Ti3BeGe4Sb2 (space group Cmcm) by DFT (r2SCAN) -> volume 17.4 Å³/atom